Simulation summary

With r²SCAN, we obtain for rhombohedral Ag4Zr2Si3O12 in R-3c, rhombohedral a density of 5.31 g cm⁻³ and an atomization energy per atom of 5.73 eV per atom. Calculations on rhombohedral TlMgVO4 in R3, rhombohedral with r²SCAN yield a density of 4.52 g cm⁻³, a signed distance to the hull of all other phases (positive above) of 39 meV per atom and an atomization energy per atom of 5.19 eV per atom. With GGA-PBE, we obtain for trigonal LiCrS2 in P-3m1, trigonal a density of 3.27 g cm⁻³, a signed distance to the hull of all other phases (positive above) of -59 meV per atom and an atomization energy per atom of 3.99 eV per atom. When it is measured, the density is 3.26 g/cm³ (ordered NiAs type, X-ray density, X-ray diffraction). Calculations on Y2FeO5 in C2 with r2SCAN+U yield a density of 5.08 g cm⁻³ and a signed distance to the hull of all other phases (positive above) of 50 meV per atom. With r2SCAN+D4, we obtain for hexagonal BiTeCl (bismuth telluride chloride) in P63mc, hexagonal a density of 6.15 g cm⁻³ and a signed distance to the hull of all other phases (positive above) of -32 meV per atom. With GGA-PBE, we obtain for hexagonal BaIn2As2 in P63/mmc, hexagonal a density of 5.51 g cm⁻³, a signed distance to the hull of all other phases (positive above) of -19 meV per atom, an atomization energy per atom of 3.12 eV per atom and a density of states at the Fermi level of 0.004 per eV per atom. With r2SCAN+rVV10, we obtain for tetragonal SrZnCl4 in I41/a, tetragonal a density of 3.28 g cm⁻³, a signed distance to the hull of all other phases (positive above) of -9 meV per atom and an atomization energy per atom of 3.67 eV per atom. Calculations on triclinic Ag2PS3 (silver hexathiohypodiphosphate) in P-1, triclinic with r2SCAN+D4 yield a density of 4.38 g cm⁻³. Calculations on monoclinic Na3Cr3Ti2O10 in Cm, monoclinic with r²SCAN yield a density of 3.84 g cm⁻³, a signed distance to the hull of all other phases (positive above) of 8 meV per atom and an atomization energy per atom of 5.50 eV per atom. Calculations on hexagonal CsH (caesium hydride) in P6/mmm, hexagonal with r2SCAN+rVV10 yield a density of 3.42 g cm⁻³, a signed distance to the hull of all other phases (positive above) of 169 meV per atom and an atomization energy per atom of 1.69 eV per atom. When CsH (Fm-3m) is measured, the cohesive energy is 82.7 kcal/mol (298 K). When CsH (rock salt, Fm-3m) is measured, the density is 3.41 g/cm³ (X-ray density). Calculations on orthorhombic TlCuSe in Cmcm, orthorhombic with r²SCAN yield a density of 7.07 g cm⁻³, a signed distance to the hull of all other phases (positive above) of 93 meV per atom and an atomization energy per atom of 3.07 eV per atom. With r²SCAN, we obtain for orthorhombic Na2ZnSi2O6 in Fdd2, orthorhombic a density of 3.12 g cm⁻³, a signed distance to the hull of all other phases (positive above) of -3 meV per atom and an atomization energy per atom of 5.27 eV per atom. Experiment gives Na2ZnSi2O6 (Fdd2) a density of 3.1 g/cm³ (zinc chkalovite).